Simulation summary

compound & symmetry & functional & magnetization M [μB per atom] \\
\hline
Ir₅CrMg₂B₂ & P4/mbm & r²SCAN & 0.0 \\